Calculated properties

tetragonal MoO2(101)/orthorhombic AuSn4(001) interface | r2SCAN+rVV10 | ideal work of separation 0.907 J/m2 | shortest interatomic distance across the interface 2.45 angstrom